Computed values

Formula  Symmetry  Case  Method  Remark  Result
α-GaN  -  Rh atom occupying a Ga lattice site (RhGa), charge q = 0, electron spin 1, symmetry ≈ C_3v  PBEsol on HSE06 geometries  -  total gallium spin population 0.13 electrons; total nitrogen spin population 0.75 electrons; total rhodium spin population 1.13 electrons
β-Ga2O3  C2/m  S on O's site, charge +3, spin 1/2, on the O site with 3 Ga at a mean 1.91 Å, about C1 symmetry  hybrid DFT (HSE06)  this charge is never the stable one  total gallium spin population 0.01 electrons; total oxygen spin population 0.40 electrons; total sulfur spin population 0.59 electrons